Relaxed structures from a DFT study of the gas-phase oxidative addition Ru(CH2CHCH2)2 + Si2H6 → Ru(CH2CHCH2)2(SiH3)2

They can include metastable forms and fragments. Learned potentials proposed many of the starting structures.

A free molecule (6 C, 16 H, 1 Ru and 2 Si atoms, singlet), relaxed in ωB97X-D3(BJ):
25
pbc="F F F"
Ru 0.221 0.108 0.331
C -0.649 2.056 0.611
H -1.673 2.381 0.409
H -0.321 2.241 1.644
C 0.314 2.123 -0.435
H -0.025 2.287 -1.464
C 1.627 1.665 -0.184
H 2.335 1.577 -1.01
H 2.073 1.855 0.803
C 1.744 -1.374 0.726
H 2.206 -0.941 1.624
H 2.443 -1.732 -0.033
C 0.47 -1.978 0.835
H 0.15 -2.713 0.091
C -0.506 -1.394 1.687
H -1.501 -1.844 1.737
H -0.182 -0.927 2.63
Si 0.291 -0.556 -1.876
H 1.139 0.358 -2.703
H -1.014 -0.611 -2.598
H 0.882 -1.919 -2.035
Si -2.079 -0.115 -0.104
H -2.987 0.163 1.053
H -2.541 0.794 -1.192
H -2.414 -1.502 -0.546

An intermediate (6 C, 16 H, 1 Ru and 2 Si atoms, singlet), relaxed in ωB97X-D3(BJ):
25
pbc="F F F"
Ru 0.077 -0.048 0.051
C -0.902 -1.937 -0.517
H -0.845 -2.257 -1.561
H -1.908 -1.944 -0.085
C 0.215 -2.16 0.322
H 1.133 -2.596 -0.08
C 0.181 -1.553 1.615
H 1.084 -1.607 2.233
H -0.752 -1.585 2.186
C 0.871 1.958 0.495
H 1.101 2.451 -0.455
H 0.337 2.58 1.22
C 1.728 0.941 0.976
H 1.811 0.746 2.048
C 2.25 0.027 0.009
H 2.811 -0.84 0.373
H 2.606 0.42 -0.947
Si -2.203 1 -0.118
H -2.48 2.311 0.518
H -1.284 0.319 1.044
H -3.419 0.151 -0.095
Si -0.958 0.984 -1.995
H 0.431 0.219 -1.615
H -0.471 2.289 -2.504
H -1.415 0.133 -3.12

The reactants' complex (6 C, 16 H, 1 Ru and 2 Si atoms, singlet), relaxed in ωB97X-D3(BJ):
25
pbc="F F F"
Ru -0.577 0.498 0.566
C -1.812 -1.215 0.22
H -2.047 -1.639 -0.76
H -2.693 -0.901 0.805
C -0.67 -1.67 0.933
H 0.067 -2.307 0.433
C -0.342 -1.026 2.138
H 0.604 -1.25 2.639
H -1.149 -0.665 2.792
C 0.157 2.508 1.044
H 0.316 3.035 0.1
H -0.386 3.072 1.81
C 1.064 1.507 1.445
H 1.233 1.269 2.499
C 1.517 0.65 0.384
H 2.082 -0.248 0.653
H 1.856 1.11 -0.551
Si 0.769 -1.373 -2.39
H 2.075 -1.497 -1.682
H 1.051 -1.398 -3.854
H -0.005 -2.611 -2.077
Si -0.432 0.527 -1.757
H -1.665 0.443 -2.601
H 0.329 1.697 -2.296
H -1.343 1.483 -0.49
